Crystal & Space group & System & Functional & Remark & Result \\
\hline
Pb5SSe2Te2 & C2/m & - & PET-MAD-S 1.6 (machine-learned potential) & - & average volume per atom 31.1 Å³ per atom \\
Y₃CuZn₂ & P4/mmm, #123 & - & HSE06 & - & average volume per atom 22.5 Å³ per atom \\
CoPt₅(010) slab & Cmmm, #65 & 5.8 Å thick & HSE06 & doubtful: it includes the strain energy of another functional's geometry & surface energy σ 1.83 J/m^2 \\
Ag2HgSnS2Se2 & C2 & Au substituting for Ag, 12.5% Au & GW (G0W0@HSE06) & - & calculated largest gap near E_F 0.917 eV; calculated highest occupied to lowest unoccupied eigenvalue gap 0.917 eV \\
Cu3Sn & P63/mmc & Mn substituting for Cu, 16.7% Mn & WC & - & DOS near E_F (about ±0.4 eV) 0.432 states/eV per atom; spin polarisation near the Fermi level -26.00 %; net spin magnetisation per cell 3.647 μ_B; largest on-site spin moment 3.308 μ_B \\
Sr₂Zn₃Ga₅ & P-4m2, #115 & Hᵢ⁰, pure-element reservoirs, 30-atom supercell & HSE06 & doubtful: it includes the strain energy of another functional's geometry & defect formation energy 0.01 eV \\
CaZnSbH(11-20) slab & R3m, #160 & 6.4 Å thick & r²SCAN & - & VBM depth below vacuum 4.47 eV \\
Ni₃B(100) slab & I-4, #82 & 8.3 Å thick & r²SCAN & - & surface energy σ 2.47 J/m^2 \\
SrHfPd2 & P4/mmm & (110) surface, 4.8 Å film & r²SCAN & - & calculated electronic band gap 0.00 eV \\
Ba₂CoB₂O₆(100) slab & C2/m, #12 & 4.2 Å thick & GGA-PBEsol & not the ground state & calculated electronic band gap 0.22 eV \\
MgRu6As4 & P-6m2 & - & MGGAC & - & DOS near E_F (about ±0.4 eV) 0.567 states/eV per atom \\
Hf₆CuZn₅(001) slab & Immm, #71 & 13.8 Å thick & r²SCAN & - & mean NN distance 2.799 Å; film thickness measured between the outermost atomic centers 11.78 Å; smallest interatomic separation 2.734 Å \\
Ca₂PdAu & P4/mmm, #123 & Va_Au⁰, pure-element reservoirs, 32-atom supercell & TM & doubtful: it includes the strain energy of another functional's geometry & defect formation energy 1.21 eV \\
Nb4BSi & P4/mcc & - & r²SCAN & - & lattice parameter a 5.990 Å; lattice parameter c 5.016 Å \\
Sc2ZnAl & P4/mmm & - & GGA-PBEsol & - & DOS near E_F (about ±0.4 eV) 0.633 states/eV per atom \\
Zr4Co7Ge6 & Im-3m & - & GGA-PBEsol & - & DOS near E_F (about ±0.4 eV) 0.557 states/eV per atom \\
Cs₂KCrBr₆(110) slab & Fm-3m, #225 & 11.8 Å thick & HSE06 & - & mean NN distance 2.831 Å; film thickness measured between the outermost atomic centers 11.39 Å; smallest interatomic separation 2.464 Å \\
Au₄Ag₂CdSn₂ & Cm, #8 & - & HSE06 & - & calculated electronic band gap 0.00 eV \\
Mg₅Pt₂ & P-1, #2 & Va_Mg⁰ (next to 5 Mg and 3 Pt), 28-atom cell, Pt-rich growth conditions & r²SCAN & - & defect formation energy 0.36 eV \\
Hf3ZrO8 & I-42m & Nb substituting for Hf (site 2 of 2), 1 in 12 & GGA-PBEsol & - & net spin magnetisation per cell 1 μ_B \\
Ga₅AlAs₃Sb₃ & Cm, #8 & - & HSE06 & - & calculated largest gap near E_F 0.980 eV; calculated highest occupied to lowest unoccupied eigenvalue gap 0.980 eV \\
Mg₇In₂Ga₂ & C2/m, #12 & - & r²SCAN & doubtful: it includes the strain energy of another functional's geometry & enthalpy of formation -0.08 eV atom⁻¹ \\
PtCoO2 delafossite & - & Na substituting for Co, 1 in 7 & BEEF-vdW & doubtful & DOS near E_F (about ±0.4 eV) 0.474 states/eV per atom \\
Rb2NaMnF6 & I4/mmm & (100) surface, 11.7 Å film & GGA-PBEsol & - & CBM depth below vacuum 4.17 eV \\
Mg2SeTe & P3m1 & (11-20) surface, 6.6 Å film & HSE06 & - & CBM depth below vacuum 2.93 eV \\
Ga₈Te₅S₃ & P3m1, #156 & Se_S (site 2 of 3), 1-in-9 replacement & r2SCAN+D3(BJ) & - & lattice parameter a 3.908 Å; lattice parameter c 32.83 Å; doped-site bond distance d_avg, averaged over the 3 nearest neighbours 2.535 Å; per-atom volume change ΔV/V_0 0.545 % \\
Zr₂VN₃(010) slab & Immm, #71 & 6.7 Å thick & r²SCAN & doubtful & electron work function 2.41 eV \\
BaCa₂Sn(001) slab & Cmcm, #63 & 9.0 Å thick & HSE06 & - & calculated electronic band gap 0.00 eV \\
PtNi3GeSi3 & R3 & neutral Si vacancy, 32-atom cell & r2SCAN+SOC & - & DOS near E_F (about ±0.4 eV) 0.349 states/eV per atom \\
IrCu₂(0001) slab & P-3m1, #164 & 18.8 Å thick & r²SCAN & - & DOS near E_F (about ±0.2 eV) 0.663 states/eV per atom \\
TaPt₂(110) slab & I4/mmm, #139 & 11.9 Å thick & r²SCAN & - & electron work function 4.94 eV \\
NbCoP & P31m, #157 & - & MS-PBEl & - & DOS near E_F (about ±0.4 eV) 0.696 states/eV per atom \\